DFT results

We ran r²SCAN on CsRbV2N4 (space group F-43m, cubic) (-2% axial strain in the [110] direction) and found that its calculated bandgap is 0.74 eV.
We ran vdW-DF-cx on VFeCoSi (space group F-43m, cubic) and found that its volume per atom is 11.0 Å^3/atom.
We ran r²SCAN on ZrNbAl2Ga2 (space group Imm2, orthorhombic) and found that its mean density of states in a window of roughly ±0.4 eV centred on E_F is 0.360 states/eV per atom, its maximum zone-centre phonon frequency ω_max of the modelled cell is 472.3 cm-1 and its E_mix (ref. ZrNbAl4 and ZrNbGa4, both F-43m) is -35.35 meV atom⁻¹.
When SrCdS2O8 (space group R-3, rhombohedral) (using the SrMgS2O8 cell parameters) is calculated with GGA-PBEsol, the static dielectric constant is 8.7.
When TiGeO4 (space group I-4m2, tetragonal) (biaxially strained by -1% in the (001) plane) is calculated with TASK, the calculated lowest direct band-gap energy E_dir is 3.505 eV.
When Li5InO4 (space group C2/m, monoclinic) is calculated with r2SCAN+D3(BJ), the calculated lowest direct band-gap energy E_dir is 2.949 eV.
We ran GGA-PBEsol on TaNi3Al2 (space group P4/mmm) (remark: doubtful) and found that its EPC constant λ is 0.488.
When RbMg4Sb3 (space group P4/mmm) (at 2 GPa) is calculated with GGA-PBEsol, the volume per atom is 28.4 Å^3/atom.
We ran r2SCAN+SOC on Ba2SrAu (space group P4/mmm) and found that its volume per atom is 45.3 Å^3/atom.
We ran r²SCAN on In3GaN2As2 (space group Cm, monoclinic) (biaxially strained by -1% in the (010) plane) and found that its volume per atom is 19.6 Å^3/atom.
We ran optB86b-vdW on MgCd2Ge3As6 (space group C2, monoclinic) and found that its mean density of states in a window of roughly ±0.4 eV centred on E_F is 0.217 states/eV per atom.
We ran r²SCAN on Hf2CN (space group Pmmn) and found that its formation energy from the elements is -1.59 eV/atom.